## In$_{4}$GaPSb$_{4}$ [#8], +2% biaxial strain parallel to (010)
PET-MAD-S 1.6+D3(BJ) (machine-learned potential) results
energy relative to the unstrained structure: 7.025 meV atom⁻¹
mean in-plane normal stress in the tension-positive convention: 1.789 GPa

## wurtzite zinc monosulfide [#186], +2% biaxial strain parallel to (0001)
HSE06@PBE results
calculated lowest direct band-gap energy E$_{dir}$: 3.061 eV
expt.: unstrained ZnS (2H, P63mc): band gap 3.91 eV (2 K, gap at Gamma)

## ZrVH$_{4}$ [#166]
DFT (PBEsol) results
total magnetic moment per atom: 0.00 μ_B/atom

## MnTiCl$_{6}$, 2D sheet, -1.2% in-plane biaxial strain
DFT (PBE) results
total magnetic moment per atom: 0.62 μ_B/atom

## Sn$_{2}$SSe [#38], at 2 GPa
DFT-LDA results
cell volume per atom: 23.2 Å³ per atom

## LaYAl$_{2}$O$_{6}$ [#123]
DFT (PBEsol) results
lattice parameter a: 5.271 Å
length of lattice vector c: 3.718 Å
calculated density: 6.071 g cm⁻³
average nearest-neighbour interatomic distance: 2.014 Å
minimum distance from Al to its nearest neighbors: 1.859 Å
distance from Al to its farthest first-shell neighbor: 1.864 Å

## Mg$_{4}$GeSiO$_{8}$ [#156], uniaxially strained by +0.8% along [0001]
PET-MAD-S 1.6 (machine-learned potential) results
cell volume per atom: 10.7 Å³ per atom

## Zn$_{2}$Pd$_{3}$ [#63], fixed Ti$_{2}$Pd$_{3}$ cell
rVV10 results
average DOS within approximately ±0.4 eV of the Fermi level: 0.407 states/eV per atom

## PtS2, sheet, +2.4% biaxial strain in its plane
DFT (PBE) results
remark: without LO-TO splitting
maximum zone-center phonon frequency (no LO-TO splitting): 316 cm-1

## TaNbCN [Pmn21]
r2SCAN meta-GGA results
remark: doubtful: it includes the strain energy of another functional's geometry
energy relative to the Cm ordering with 75% unlike pairs: -2.438 meV atom⁻¹

## ZrW2TiSi4 [Pm], +0.75% biaxial strain in the (001) plane
MACE-MPA-0 (machine-learned potential) results
remark: doubtful: it relaxed to a cell whose proportions differ from the given one's by over 8%
energy relative to the unstrained structure: 0.988 meV atom⁻¹
mean in-plane normal stress in the tension-positive convention: 1.421 GPa

## Li2VBiO6 [R3]
AM05 results
direction-averaged hole mass m$_{h}$ (harmonic mean): 1.440 m0